formula & space group & system & theory & E_strain [meV per atom] & mean in-plane stress σ_∥ (positive = tensile) [GPa] \\
\hline
InGa5As3Sb3 & P3m1 & +2.4% biaxial strain in the (0001) plane, other dimensions held & PET-MAD-S 1.6 (machine-learned potential) & 12.32 & 2.910 \\